crystal, space group, functional, electron effective mass m* [m_0]
CdAl4Sb4Se, R3m, mBEEF, 0.15